DFT results

* LaYGaSn in Amm2, No. 38: HSE06 (remark: without LO-TO splitting) highest Γ-point phonon frequency 177 cm-1